Simulation summary

According to PET-MAD-S 1.6 (machine-learned potential), Ga3Te4 (space group #227) has a volume per atom of 29.0 A^3/atom.